Computed values

rVV10 predicts that monoclinic Ga2Al2Te5Se (Cm) has a lowest q = 0 optical phonon frequency ν_opt (minus sign if imaginary) of 33.19 cm⁻¹.